First-principles data

Compound & Case & Functional & Remark & Adsorption energy of the reacted state relative to the gas-phase molecule (negative if exothermic) [eV] \\
\hline
Si2H6 adsorbed on the hydroxylated anatase TiO2 (001) surface (4.7 terminal OH nm⁻²) & coverage 0.78 per nm², reacted: split into SiH4 (unbound) and SiH2 (on O), 1 Si-Si and 1 Si-H bonds opened and 1 Si-H bond formed & RPBE-D3//r²SCAN+rVV10 & not checked against measurements; electrons probably enter the slab's conduction band, so it's sensitive to the cell and method; the real surface's reconstruction is left out; other products may be lower & -1.68 \\
atomic H adsorbate on Si(111) capped with one Cl per top Si atom & coverage 0.87 per nm², reacted: HCl (with Cl from the surface, unbound) & ωB97M-V//r²SCAN+rVV10 & not checked against measurements; other products may be lower & -0.53 \\
HCl adsorbed on bare AlN(10-10) & coverage 1.08 per nm², reacted: split into Cl (on Al) and H (on N), 1 Cl-H bond opened & r²SCAN+rVV10 & not checked against measurements & -3.50 \\
GaMe3 adsorbed on bare Ir(111) & coverage 0.98 per nm², reacted: split into GaCH3 (on Ir) and 2 × CH3 (on Ir), 2 Ga-C bonds opened & r²SCAN+rVV10 & this method missed its lab check; other products may be lower & -3.21 \\
SF4 adsorbed on amorphous Al2O3 with 7.2 OH per nm² & coverage 0.90 per nm², reacted: split into SOF2 (with O from the surface, unbound), HF (with H from the surface, unbound) and F (on Al), 2 S-F bonds opened & r²SCAN+rVV10 & not checked against measurements; one small patch, and a learned potential made the glass; the surface is metastable, as it has a lower form; other products may be lower & -2.91 \\
COS adsorbed on α-cristobalite SiO2(101) with 2.4 OSiMe3 and 2.4 OH per nm² & coverage 0.61 per nm², reacted: C2H3SO (with CH3 from the surface, on Si) & RPBE-D3//r²SCAN+rVV10 & not checked against measurements; one of several forms of this termination; other products may be lower & -0.53 \\
H2O2 adsorbed on TiN(111), with a full layer of O in the places of the next N & coverage 1.08 per nm², reacted: split into 2 × OH (on Ti), 1 O-O bond opened & r²SCAN+rVV10 & not checked against measurements; an idealized termination; other products may be lower & -4.81 \\
acetylacetone (enol) adsorbed on β-Si3N4(0001) with 6.0 NH2 and 6.0 NH per nm² & coverage 0.67 per nm², reacted: split into C5H7O2 (unbound) and H (on N), 1 O-H bond opened & ωB97M-V//r²SCAN+rVV10 & not checked against measurements; other products may be lower & -0.54 \\
HCHO on H-terminated Si0.5Ge0.5(100)-(2×1), with one H per dimer atom & coverage 0.82 per nm², reacted: CH3O (with H from the surface, on Si) & HSE06-D3//r²SCAN+rVV10 & not checked against measurements; one random arrangement of the alloy; other products may be lower & -2.10 \\
SiF4 adsorbed on fluorinated monoclinic HfO2(001), with 7.6 bridging F per nm² & coverage 0.95 per nm², reacted: split into SiF3 (on Hf and O) and F (on Hf), 1 Si-F bond opened & RPBE-D3//r²SCAN+rVV10 & not checked against measurements; one of several forms of this termination; the surface is metastable, as it has a lower form; other products may be lower & -0.92 \\
AlMeCl2 adsorbed on bare Ru(0001) & coverage 0.99 per nm², reacted: split into AlCH3Cl (on Ru) and Cl (on Ru), 1 Al-Cl bond opened & vdW-DF2 & the same calculation in r2SCAN+rVV10 missed its lab check; counts from the monomer, though the vapour can be largely dimers; other products may be lower & -1.49 \\
SiCl4 on the wurtzite ZnO (10-10) surface, bare & coverage 0.75 per nm², reacted: split into SiCl3 (on O and Zn) and Cl (on Zn), 1 Si-Cl bond opened & ωB97M-V//r²SCAN+rVV10 & not checked against measurements; other products may be lower & -2.90 \\
CO on amorphous InGaZnO4 with 6.9 OH/nm² & coverage 0.86 per nm², reacted: CHO2 (with OH from the surface, on In and Zn) & RPBE-D3//r²SCAN+rVV10 & not checked against measurements; one small patch, and a learned potential made the glass; the surface is metastable, as it has a lower form; other products may be lower & -0.25 \\
B2H6 on hydroxylated rutile SnO2(110) (4.7 terminal OH, 4.7 bridging OH per nm²) & coverage 0.78 per nm², reacted: split into 2 × BH2 (on O) and H2 (unbound), 4 B-H bonds opened and 1 H-H bond formed & RPBE-D3//r²SCAN+rVV10 & not checked against measurements; electrons probably enter the slab's conduction band, so it's sensitive to the cell and method; depends on the slab's thickness; other products may be lower & -0.75 \\
B2H6 adsorbed on Mo(110)-(2×1)-O with 0.5 ML O in threefold hollows & coverage 0.89 per nm², reacted: split into B2H5 (on Mo and O) and H (on Mo), 2 B-H bonds opened & rev-vdW-DF2 & not checked against measurements; other products may be lower & -1.16 \\
SiMeCl3 adsorbed on bare Cu(111) & coverage 1.14 per nm², reacted: split into SiCH3Cl2 (on Cu) and Cl (on Cu), 1 Si-Cl bond opened & vdW-DF2 & the same calculation in r2SCAN+rVV10 missed its lab check; other products may be lower & -0.37 \\
atomic Cl adsorbate on Ge(111) capped with one H per top Ge atom & coverage 0.80 per nm², reacted: HCl (with H from the surface, unbound) & r²SCAN+rVV10 & not checked against measurements; other products may be lower & -1.62 \\
acetic acid adsorbed on GaN(0001), with NH2 on three in four of the top Ga atoms and NH3 on the rest & coverage 0.95 per nm², reacted: split into C2H3O2 (unbound) and H (on N), 1 O-H bond opened & rev-vdW-DF2//r²SCAN+rVV10 & not checked against measurements; the slab has an unscreened polarization field; other products may be lower & -0.70 \\
AlMe3 adsorbed on the bare nickel (100) surface & coverage 1.04 per nm², reacted: split into AlCH3 (on Ni) and 2 × CH3 (on Ni), 2 Al-C bonds opened & r²SCAN+rVV10 & this method missed its lab check; counts from the monomer, though the vapour can be largely dimers; other products may be lower & -2.63 \\
trisilylamine adsorbed on bare Cu2O(111) & coverage 0.81 per nm², reacted: split into Si3NH8 (on Cu and O) and H (on Cu), 1 Si-H bond opened & RPBE-D3//r²SCAN+rVV10 & not checked against measurements; the surface is metastable, as it has a lower form; other products may be lower & -2.90 \\
PhSH adsorbed on bare Co(0001) & coverage 1.19 per nm², reacted: split into C6H5S (on Co) and H (on Co), 1 S-H bond opened & rev-vdW-DF2 & the same calculation in r2SCAN+rVV10 missed its lab check; other products may be lower & -3.46 \\
H2O2/RuAl(110) adsorption system with a bare substrate & coverage 1.00 per nm², reacted: split into 2 × OH (on Al and Ru), 1 O-O bond opened & RPBE & the same calculation in r2SCAN+rVV10 missed its lab check; other products may be lower & -4.04 \\